DFT results

Within r²SCAN, PbSi7 (Cm) is found to have a volume of 22.1 A^3/atom.